{"compound": "zinc-blende SiGe", "space_group": "No. 216", "system": "point defect Geᵢ⁰, 32-atom supercell, Si-rich conditions", "method": "DFT-r2SCAN", "remark": "doubtful: it includes the strain energy of another functional's geometry", "defect formation energy [eV]": 4.3}
{"compound": "CaCuP", "space_group": "P63/mmc", "system": "neutral Ca vacancy, 24-atom cell, from the pure elements", "method": "r2SCAN+D3(BJ)", "remark": "doubtful: it includes the strain energy of another functional's geometry", "defect formation energy [eV]": 4.0}
{"compound": "GeSi₃", "space_group": "No. 25", "system": "point defect Si_Ge⁰, Si-rich limit, 32-atom supercell under +1% (100) biaxial strain ({110} of the parent cubic lattice)", "method": "RPBE", "remark": "doubtful: it includes the strain energy of another functional's geometry", "defect formation energy [eV]": 0.0}
{"compound": "Pt₃Al", "space_group": "No. 140", "system": "point defect Vac_Al⁰, 32-atom supercell, Pt-rich conditions", "method": "DFT-PBEsol", "defect formation energy [eV]": 1.2}